Calculated properties

compound & space group & system & functional & remark & result \\
\hline
Mo$_{3}$RuCN & C2 & - & r²SCAN & - & V/N 12.0 Å³ per atom \\
ordered MgAl$_{0.5}$In$_{1.5}$O$_{4}$ & R$\bar{3}$m & using the Mg$_{2}$AlGa$_{3}$O$_{8}$ cell parameters & HSE & - & computed lowest direct band-gap energy E$_{dir}$ 4.830 eV \\
SrPdGa3 & I4mm & - & AM05 & - & N(E) within ~0.2 eV of E$_{F}$ 0.421 states/eV per atom \\
Rb$_{2}$AgRhH$_{6}$ & P$\bar{3}$m1 & (0001) in-plane biaxial strain of -1.5% & mBEEF & - & V/N 16.4 Å³ per atom \\
MgCu2S2 & R-3m & - & GGA-PBEsol & - & V/N 15.5 Å³ per atom \\
ordered Ge$_{0.25}$Si$_{0.75}$ & P3m1 & (0001) in-plane biaxial strain of -2.4% & ωB97X & - & computed lowest direct band-gap energy E$_{dir}$ 6.120 eV \\
SrPt$_{3}$Sn$_{2}$ & P6/mmm & - & PET-MAD-S 1.6 (machine-learned potential) & - & formation energy per atom -0.69 eV atom⁻¹ \\
elpasolite Rb$_{2}$NaInF$_{6}$ & - & - & PET-OMAD-S (machine-learned potential) & without LO-TO splitting & ω$_{max}$(Γ) 496 1/cm \\
K$_{3}$Sc$_{3}$SeS$_{2}$Te$_{3}$ & Cm & - & r²SCAN & doubtful & effective mass of electrons 0.71 m0 \\
TiMoRu$_{3}$Co$_{3}$ & P$\bar{4}$m2 & - & BLYP & - & V/N 13.5 Å³ per atom \\
Sr$_{2}$ZrPdO$_{6}$ & Fm$\bar{3}$m & - & r²SCAN & - & largest normal-mode wavenumber at the simulation cell's Brillouin-zone center 824.6 1/cm \\
HfSiS$_{4}$ & I4$_{1}$/amd & - & HSE03 & - & computed bandgap 2.44 eV \\